| Formula | Space group | Case | Method | Remark | Result |
|---|---|---|---|---|---|
| Ba₄PSb₃Zn₂ | Cm, No. 8 | - | HSE06 | - | ΔEf -1.0 eV per atom |
| MgRh₃V₂ | P4/mmm, No. 123 | - | optB88-vdW | - | ΔEf -0.4 eV per atom |
| CaSn2Pb2S5 | Imm2 | - | PBEsol | - | volume 24 Å³/atom |
| AgAu₂In₂Ni | C2, No. 5 | (010) biaxial strain, ε = +1% | PBEsol+DMFT | - | largest local d moment surviving at long times in the paramagnet 0.142 μ_B; maximum short-time (τ = 0) d-shell moment 0.988 μ_B; quasiparticle mass renormalisation 1.342 |
| Au₃Hf₂Mg | P4/mmm, No. 123 | at 5 GPa | r2SCAN | without LO-TO splitting | highest optical phonon frequency at Γ 256 1/cm |
| Ga3Al4As7 | I-4m2 | - | PBEsol | - | CBM effective mass 0.08 m₀ |
| Ge₉Sn | Imm2, No. 44 | - | WC | - | average DOS within approximately ±0.4 eV of the Fermi level 0.057 states/eV per atom |
| Al₂GeS | I4̄2d, No. 122 | (110) biaxial strain, ε = -0.5% | HSE06 | without LO-TO splitting | highest optical phonon frequency at Γ 404 1/cm |
| AgAl₄CuIr₂ | C222, No. 21 | - | HSE06 | - | calculated E_gap 0.0 eV |
| CuMg₂Ti | I4/mmm, No. 139 | in the Mg₂ZrCu lattice | r2SCAN | - | average DOS within approximately ±0.2 eV of the Fermi level 0.596 states/eV per atom |
| CdGeNa₂S₃Se | Cm, No. 8 | - | PBEsol | - | static dielectric constant ε0 15 |
| BInPSb | Pmm2, No. 25 | - | HSE06 | - | ΔEf 0.0 eV per atom |